Simulation summary

- CrPdAs(10-10) surface (space group P-62m, No. 189), thickness t = 16.8 Å: r2SCAN average DOS within approximately ±0.2 eV of the Fermi level 0.300 states/eV per atom, spin polarization ratio near the Fermi energy 37.30 %, highest spin moment of any atom 3.767 Bohr magnetons